Computed values

rev-vdW-DF2//r²SCAN+rVV10 run on amorphous SiO₂ surface bearing 4.1 OH groups per nm², reaction O-H* + Ru(PhEt)(Et-chd) → O-Ru(PhEt)(Et-chd·H)* (Ru(PhEt)(Et-chd) = (1-ethyl-1,4-cyclohexadiene)(ethylbenzene)ruthenium) at a full inhibitor layer of trimethoxy(propyl)silane (bound by Si(nPr)(OMe)3 + H* → SiC5H13O2* + CH4O; 2.8 per nm²), cell footprint 1.45 nm² (remark: not checked against measurements; a structure isn't fully relaxed; crowded by its periodic images; from a constrained structure, not a true saddle; one patch of a glass that a learned potential made; the slab has a lower form) finished: ETS − EIS, with the adsorbed state as initial state (IS) = 6.43 eV